We ran DFT-r2SCAN on TiSnP2O8 (P2_1/m) and found that its average Bader volume per Ti atom is 7.5 Å^3, its average Bader volume per Sn atom is 22.7 Å^3, its average Bader volume per P atom is 2.8 Å^3 and its average Bader volume per O atom is 15.5 Å^3.

When Hf3SrN4 (P6_3/mmc) is calculated with DFT-r2SCAN, the average Bader volume per Sr atom is 15.8 Å^3, the average Bader volume per Hf atom is 11.1 Å^3 and the average Bader volume per N atom is 13.3 Å^3.

We ran DFT-r2SCAN on Pt5Y3Si (Imma) and found that its average Bader volume per Y atom is 14.1 Å^3, its average Bader volume per Pt atom is 23.6 Å^3 and its average Bader volume per Si atom is 9.8 Å^3.

We ran DFT-r2SCAN on Ga3Ni2Sr (Cmcm) and found that its average Bader volume per Sr atom is 18.9 Å^3, its average Bader volume per Ni atom is 14.9 Å^3 and its average Bader volume per Ga atom is 17.6 Å^3.

When Nb6CrRu (I4/mmm) is calculated with DFT-r2SCAN, the average Bader volume per Nb atom is 16.4 Å^3, the average Bader volume per Cr atom is 14.1 Å^3 and the average Bader volume per Ru atom is 20.2 Å^3.

We ran DFT-r2SCAN on PtPdNi2V (P2_1/m) and found that its average Bader volume per V atom is 9.0 Å^3, its average Bader volume per Ni atom is 11.2 Å^3, its average Bader volume per Pd atom is 14.8 Å^3 and its average Bader volume per Pt atom is 18.0 Å^3.

When Rh3Rb2Se4 (Fmmm) is calculated with r2SCAN+rVV10, the average Bader volume per Rb atom is 26.7 Å^3, the average Bader volume per Rh atom is 19.6 Å^3 and the average Bader volume per Se atom is 28.6 Å^3.

We ran r2SCAN+rVV10 on Bi6SrBa3Se13 (P2_1/m) and found that its average Bader volume per Ba atom is 27.1 Å^3, its average Bader volume per Sr atom is 19.2 Å^3, its average Bader volume per Bi atom is 24.5 Å^3 and its average Bader volume per Se atom is 34.4 Å^3.

When ZnAlSn (P4/nmm) is calculated with DFT-r2SCAN, the average Bader volume per Zn atom is 18.7 Å^3, the average Bader volume per Al atom is 14.2 Å^3 and the average Bader volume per Sn atom is 25.4 Å^3.

We ran DFT-r2SCAN on Al2AuCu2 (C2/m) and found that its average Bader volume per Cu atom is 14.5 Å^3, its average Bader volume per Au atom is 24.9 Å^3 and its average Bader volume per Al atom is 7.7 Å^3.

We ran DFT-r2SCAN on Rh2AuBi2 (P4/mbm) and found that its average Bader volume per Rh atom is 17.4 Å^3, its average Bader volume per Au atom is 22.3 Å^3 and its average Bader volume per Bi atom is 21.0 Å^3.

We ran DFT-r2SCAN on Ra2SrPaO6 (C2/m) and found that its average Bader volume per Ra atom is 28.3 Å^3, its average Bader volume per Sr atom is 16.1 Å^3, its average Bader volume per Pa atom is 15.1 Å^3 and its average Bader volume per O atom is 16.1 Å^3.

We ran DFT-r2SCAN on RhFeZrSc (P4mm) and found that its average Bader volume per Sc atom is 10.6 Å^3, its average Bader volume per Zr atom is 13.6 Å^3, its average Bader volume per Fe atom is 19.0 Å^3 and its average Bader volume per Rh atom is 22.6 Å^3.

When Pd2Ni2Ti2ZrAs4 (Pm) is calculated with DFT-r2SCAN, the average Bader volume per Zr atom is 13.5 Å^3, the average Bader volume per Ti atom is 10.5 Å^3, the average Bader volume per Ni atom is 13.0 Å^3, the average Bader volume per Pd atom is 17.5 Å^3 and the average Bader volume per As atom is 20.3 Å^3.

We ran r2SCAN+rVV10 on H2TeO4 (Pc) and found that its average Bader volume per H atom is 1.7 Å^3, its average Bader volume per Te atom is 8.3 Å^3 and its average Bader volume per O atom is 13.7 Å^3.

We ran r2SCAN+rVV10 on Sn2AsSe4 (Cc) and found that its average Bader volume per Sn atom is 22.1 Å^3, its average Bader volume per As atom is 19.3 Å^3 and its average Bader volume per Se atom is 31.7 Å^3.

We ran DFT-r2SCAN on Hf2FeRh (Fm-3m) and found that its average Bader volume per Hf atom is 13.7 Å^3, its average Bader volume per Fe atom is 16.8 Å^3 and its average Bader volume per Rh atom is 22.1 Å^3.

We ran DFT-r2SCAN on ZnPtPd6 (Fm-3m) and found that its average Bader volume per Pd atom is 15.0 Å^3, its average Bader volume per Pt atom is 16.7 Å^3 and its average Bader volume per Zn atom is 11.2 Å^3.

When C2H6OSe (P-1) is calculated with r2SCAN+rVV10, the average Bader volume per C atom is 11.4 Å^3, the average Bader volume per H atom is 5.9 Å^3, the average Bader volume per O atom is 17.1 Å^3 and the average Bader volume per Se atom is 19.4 Å^3.

When BaPd4As2 (Cmmm) is calculated with DFT-r2SCAN, the average Bader volume per Ba atom is 26.1 Å^3, the average Bader volume per Pd atom is 18.5 Å^3 and the average Bader volume per As atom is 21.1 Å^3.

When SnMn4Te8 (R-3m) is calculated with r2SCAN+rVV10, the average Bader volume per Mn atom is 12.7 Å^3, the average Bader volume per Sn atom is 23.0 Å^3 and the average Bader volume per Te atom is 38.0 Å^3.

When Zn2Cu9Ba3 (Immm) is calculated with DFT-r2SCAN, the average Bader volume per Ba atom is 27.4 Å^3, the average Bader volume per Cu atom is 17.8 Å^3 and the average Bader volume per Zn atom is 17.1 Å^3.

When KFeB4O6F3 (P21/c) is calculated with r2SCAN+U, the average Bader volume per K atom is 19.7 Å^3, the average Bader volume per Fe atom is 9.4 Å^3, the average Bader volume per B atom is 1.2 Å^3, the average Bader volume per O atom is 12.5 Å^3 and the average Bader volume per F atom is 14.5 Å^3.

We ran r2SCAN+rVV10 on InCdSrCl5 (C2/c) and found that its average Bader volume per Sr atom is 18.8 Å^3, its average Bader volume per Cd atom is 20.0 Å^3, its average Bader volume per In atom is 33.0 Å^3 and its average Bader volume per Cl atom is 35.6 Å^3.